Computed values

| Crystal | Space group | Case | Method | Remark | Result |
|---|---|---|---|---|---|
| YSc7N8 | R-3m | - | SevenNet-0 (machine-learned potential) | - | lowest Γ-point phonon frequency excluding acoustic modes (imaginary reported as negative) 66.28 cm^-1 |
| WCoFe6 | Fmmm | - | EAM (force field) | doubtful: it relaxed to a cell whose proportions differ from the given one's by over 8% | lowest Γ-point phonon frequency excluding acoustic modes (imaginary reported as negative) -82.24 cm^-1 |
| La6UO12 | R-3 | - | PBEsol | - | lowest Γ-point phonon frequency excluding acoustic modes (imaginary reported as negative) 90.65 cm^-1; average electronic part of the relative permittivity 4.684; long-wavelength index of refraction (isotropic average) 2.164; birefringence n∥ − n⊥ relative to the optic axis -0.064 |
| Ta2Ga3 | P-1 | - | PET-MAD-S 1.6 (machine-learned potential) | - | lowest Γ-point phonon frequency excluding acoustic modes (imaginary reported as negative) 28.28 cm^-1 |
| ZrB12 | Fm-3m | +2.4% biaxial strain in the (111) plane, other dimensions held | HSE06 | - | lowest Γ-point phonon frequency excluding acoustic modes (imaginary reported as negative) 183.6 cm^-1 |
| ordered Si0.5Ge0.4Sn0.1 | Imm2 | - | GFN1-xTB (tight binding) | - | lowest Γ-point phonon frequency excluding acoustic modes (imaginary reported as negative) 37.37 cm^-1 |
| Li2AlGaSe4 | I-4 | - | PET-OMAD-S (machine-learned potential) | - | lowest Γ-point phonon frequency excluding acoustic modes (imaginary reported as negative) 69.25 cm^-1 |
| Pt5Al6 | Immm | - | MACE-MPA-0 (machine-learned potential) | - | lowest Γ-point phonon frequency excluding acoustic modes (imaginary reported as negative) 25.77 cm^-1 |
| HgCdSTe | R3m | - | SevenNet-0 (machine-learned potential) | - | lowest Γ-point phonon frequency excluding acoustic modes (imaginary reported as negative) 24.07 cm^-1 |
| LaSn2TaO6 | Fm-3m | - | PBEsol | - | lowest Γ-point phonon frequency excluding acoustic modes (imaginary reported as negative) -232.1 cm^-1; strong-absorption onset (α = 10 μm⁻¹) 2.520 eV; 589 nm reflectivity 28.60 %; 589 nm refractive index 3.284; 193 nm refractive index 1.265; k at 193 nm 1.678 |
| InGa6P5As2 | R3m | - | MACE-MPA-0 (machine-learned potential) | - | lowest Γ-point phonon frequency excluding acoustic modes (imaginary reported as negative) 34.38 cm^-1 |
| CdTiN2 | Pna2_1 | - | PET-OMat-S (machine-learned potential) | - | lowest Γ-point phonon frequency excluding acoustic modes (imaginary reported as negative) 77.95 cm^-1 |
| AuCuGaAl | F-43m | - | PET-OMat-S (machine-learned potential) | - | lowest Γ-point phonon frequency excluding acoustic modes (imaginary reported as negative) 67.46 cm^-1 |
| Ti2Nb2Cr6CoNi | P2/m | - | MACE-MPA-0 (machine-learned potential) | - | lowest Γ-point phonon frequency excluding acoustic modes (imaginary reported as negative) 88.04 cm^-1 |
| LaZr2Ge | Cmcm | - | MACE-MPA-0 (machine-learned potential) | - | lowest Γ-point phonon frequency excluding acoustic modes (imaginary reported as negative) 53.74 cm^-1 |
| Mg6TiSe8 | Fm-3m | - | PBEsol | - | lowest Γ-point phonon frequency excluding acoustic modes (imaginary reported as negative) 29.44 cm^-1 |